1. H-covered Ge(110), reaction Si2H6(g) + H* → Si2H5* + H2(g) (exchange with a surface group; the molecule's Si atom gives one of its own H atoms to the leaving group, and takes the surface's) at a surface Ge atom, 1.36 nm² cell: transition-state theory on RPBE//r2SCAN+rVV10 (remark: not checked against measurements) log10 of the number of barrier crossings per second per free site from the gas at 1 Torr, 300 °C -15.8, log10 of the number of barrier crossings per second per free site from the gas at 1 Torr, 400 °C -12.8, log10 of the number of barrier crossings per second per free site from the gas at 1 Torr, 500 °C -10.6
2. OH-terminated α-cristobalite SiO₂(101) with 4.9 OH nm⁻² as single silanols, reaction O-Si(NMe2)3* + NH3 → O-Si(NH2)(NMe2)2* + HNMe2 (co-reactant's ligand exchange; following O-H* + Si(NMe2)4 → O-Si(NMe2)3* + HNMe2; the grafted Si is bonded to one O of the surface), slab area 1.63 nm² per cell: transition-state theory on HSE06-D3(BJ)//r2SCAN+rVV10 with a ωB97M-V cluster correction (remark: r2SCAN+rVV10 missed its lab check on barriers; a higher saddle may lie on the way) log10 of the number of barrier crossings per second per free site from the gas at 1 Torr and 100 °C -13.4, log10 of the number of barrier crossings per second per free site from the gas at 1 Torr and 200 °C -10.5, log10 of the number of barrier crossings per second per free site from the gas at 1 Torr and 300 °C -8.6, log10 of the number of barrier crossings per second per free site from the gas at 1 Torr and 400 °C -7.2, lg(k/s⁻¹) for passage over the barrier from the adsorbed state at 100 °C -10.7, lg(k/s⁻¹) for passage over the barrier from the adsorbed state at 200 °C -6.3